Computed values

[DFT-PBEsol] rock-salt zirconium nitride (Fm-3m, No. 225), Ag_Zr, 1 in 27: ΔE_sub = 5.48 eV